Calculated properties

When tetragonal Ti3W2Ru [P4/mmm, tetragonal] is calculated with HSE06 (remark: without LO-TO splitting), the highest-frequency Γ mode without LO–TO splitting is 329 1/cm.
We ran PBEsol on TaNb2CN2 [Cm] (remark: without LO-TO splitting) and found that its highest-frequency Γ mode without LO–TO splitting is 659 1/cm.
We ran HISS on CdZnSn2O6 [R3] (remark: without LO-TO splitting) and found that its highest-frequency Γ mode without LO–TO splitting is 676 1/cm.
We ran rVV10 on AuSbO4 [C2/c] (remark: without LO-TO splitting) and found that its highest-frequency Γ mode without LO–TO splitting is 637 1/cm.